Simulation summary

According to harmonic transition-state theory on r2SCAN+rVV10//rev-vdW-DF2, the reaction Ru(Me-amd)2(CO)2* + H* → Ru(Me-amd)(CO)2* + HMe-amd* on Ru(0001) precovered with 10.1 H per nm² (1.59 nm² cell, HMe-amd: N,N'-dimethylacetamidine, Me-amd: N,N'-dimethylacetamidinate) (remark: the same calculation in rev-vdW-DF2 missed its lab check on clean surfaces' barriers; the search may have missed a lower arrangement of the layer; the barrier may be too low, as DFT didn't follow the whole path; DFT didn't follow the whole path; may be too fast, as any rise to the separated fragments isn't counted) has a common logarithm of the rate constant of the forward reaction in s⁻¹ per site, at 200 °C and unit coverages of 2.8, a common logarithm of the rate constant of the forward reaction in s⁻¹ per site, at 300 °C and unit coverages of 4.6 and a common logarithm of the rate constant of the forward reaction in s⁻¹ per site, at 400 °C and unit coverages of 5.8.

According to harmonic transition-state theory on RPBE//rev-vdW-DF2, the CH₃C(CH₃)O + O → CH₃C(CH₂)O + OH reaction with all species adsorbed on Mo(110) has a common logarithm of the rate constant of the forward reaction in s⁻¹ per site, at 200 °C and unit coverages of -1.0, a common logarithm of the rate constant of the forward reaction in s⁻¹ per site, at 300 °C and unit coverages of 1.4, a common logarithm of the rate constant of the forward reaction in s⁻¹ per site, at 400 °C and unit coverages of 3.1 and a log10(k_rev/s⁻¹) at 300 °C, per site at unit coverages of 6.3.

At the harmonic transition-state theory on RPBE//rev-vdW-DF2 level, the CH₂CCCHCHC + O → CHCCCHCHC + OH reaction with all species adsorbed on Ir(211) shows a common logarithm of the rate constant of the forward reaction in s⁻¹ per site, at 200 °C and unit coverages of -3.9, a common logarithm of the rate constant of the forward reaction in s⁻¹ per site, at 300 °C and unit coverages of -0.8, a common logarithm of the rate constant of the forward reaction in s⁻¹ per site, at 400 °C and unit coverages of 1.3 and a log10(k_rev/s⁻¹) at 300 °C, per site at unit coverages of -2.0.

According to harmonic transition-state theory on RPBE//rev-vdW-DF2, the ligand dissociation step (cyclo[C(CH₂)CHCHCHCH])Rh(CHD)(ad) → cyclo[C(CH₂)CHCHCHCH](ad) + Rh(CHD)(ad) on the (111) facet of Rh (chd: 1,3-cyclohexadiene) (remark: no saddle, as the path falls straight to the products) has a log10 of the forward rate constant in s⁻¹ at 200 °C of 11.0, a log10 of the forward rate constant in s⁻¹ at 300 °C of 11.3, a log10 of the forward rate constant in s⁻¹ at 400 °C of 11.6 and a log10(k_rev/s⁻¹) at 300 °C, per site at unit coverages of 3.1.

According to harmonic transition-state theory on optB88-vdW//rev-vdW-DF2, the reaction C2H4* → 2 CH2* on Si-terminated tetragonal MoSi2(112) (remark: the same calculation in rev-vdW-DF2 missed its lab check on barriers) has a log10 of the forward rate constant in s⁻¹ at 200 °C of -3.4, a log10 of the forward rate constant in s⁻¹ at 300 °C of -0.5, a log10 of the forward rate constant in s⁻¹ at 400 °C of 1.6, a log10(k_rev/s⁻¹) at 300 °C, per site at unit coverages of 0.4 and a log₁₀ of the surface reaction probability per collision from the gas phase at 300 °C of -6.7.